Computed values

formula, space group, system, theory, result
zinc-blende InP, F-43m, "interstitial P, charge 0, spin 1/2, about Cs symmetry", r2SCAN on HSE06 geometries, total spin population on the In atoms 0.09 electrons; total spin population on the P atoms 0.92 electrons
bixbyite In2O3, "Ia-3, no. 206", "O_i, +1 charge state, S = 1/2, symmetry close to C1", r2SCAN on HSE06 geometries, total spin population on the In atoms -0.01 electrons; total spin population on the O atoms 1.01 electrons